- SrNi4O8 [R-3m]: r2SCAN+U calculated electronic band gap with the voids filled by Li atoms 0.00 eV